First-principles data

Crystal  Space group  Theory  Formation energy [eV per atom]
CaRhBi  P-62m  DFT (r2SCAN)  -0.6
LiB3C  P4/mbm  DFT (r2SCAN)  -0.2
WReCo2Si2  Cmc2_1  DFT (r2SCAN)  -0.3
K2Ti3Se6  P-31m  DFT (PBE)  -1.2
AlNbSe4Br4  P-1  r2SCAN+D4  -0.9
KFeF4  P-6m2  r2SCAN+U  -2.8
Cs2Cu4ClF11  P2/c  DFT (r2SCAN)  -2.0
CaNi3ZnAl  P2/m  DFT (r2SCAN)  -0.3
Ca2AuP2  P4/mbm  DFT (r2SCAN)  -0.9
Ir2PdB3  P63/mmc  DFT (r2SCAN)  -0.1
Bi2AuS2Cl3  C2/m  vdW-DF3-opt2  -0.7
SrSnN2  P3m1  DFT (r2SCAN)  -0.2
Y2PtSi2  P6_3/mmc  DFT (r2SCAN)  -1.0
MoSi2-type Hf2Cu  I4/mmm  DFT (PBE)  -0.2
YNiSi2  Cmcm  DFT (r2SCAN)  -0.9
RbAu3Sn2  P-1  DFT (r2SCAN)  -0.2
Na14Cd2O9  P-3  DFT (r2SCAN)  -1.4
Sn5Sb2Te6Se2  P-3m1  r2SCAN+rVV10  -0.3
K2LiCrCl6  P-3m1  r2SCAN+U  -1.9
NbSeSCl2  P-1  vdW-DF3-opt2  -1.1
BaPbBr4  P-1  r2SCAN+rVV10  -1.8
LuO(SeH)  P4/nmm  r2SCAN+rVV10  -2.1
Rb2SnBi2  Ibam  DFT (PBE)  -0.3
PmLuO3  R3c  DFT (r2SCAN)  -3.7
MgZrS2  P6_3/mmc  DFT (r2SCAN)  -1.7
Mn4Co2Ge3  Ima2  DFT (r2SCAN)  -0.2
LuCrO3  Pnma  DFT (PBE)  -2.7
Ni2SbTe  P-6m2  DFT (r2SCAN)  -0.2
Rh3B  Pnma  DFT (r2SCAN)  -0.2
Zr5Sn3Sb  Cmcm  DFT (r2SCAN)  -0.7
Ni2RhTe2  P21/m  DFT (PBE)  -0.2
Li3MnAs2  Ibam  DFT (PBE)  -0.5